DFT results

HSE06 on r2SCAN geometries predicts that a Ga atom (bonded to 5 O; 3.68 Å from the defect) at an O vacancy (charge 0; the missing O was bonded to 1 Ga and 3 Zn; nearest metals Ga at 1.5 Å, Zn at 1.5 Å, Zn at 2.6 Å, Zn at 2.7 Å and Ga at 3.6 Å) in amorphous InGaZnO4 (remark: such values missed their lab check; a learned potential made the glass) has a quadrupole coupling C_Q of ⁷¹Ga of 7.0 MHz.